When an O atom (neighbours Ga at 1.86 Å (which has 5 O), In at 2.14 Å (5 O), In at 2.17 Å (4 O); 3.58 Å from the defect) at an O vacancy holding one H (charge 0; as H on metal; the missing O was bonded to 1 In, 1 Ga and 1 Zn; nearest metals Ga at 1.8 Å, In at 2.0 Å, Zn at 2.5 Å, Zn at 2.8 Å and Ga at 3.6 Å) in amorphous-phase InGaZnO₄ is calculated with r²SCAN (remark: not checked against measurements; a learned potential made the glass; it may ionize in a larger cell; this form is never the stable one in HSE06), the ¹⁷O isotropic hyperfine coupling constant is -69.4 MHz, the ¹⁷O HFC tensor principal value of least magnitude is -58.2 MHz, the ¹⁷O HFC tensor principal value of intermediate magnitude is -58.4 MHz and the oxygen-17 principal hyperfine parameter A of largest magnitude is -91.6 MHz.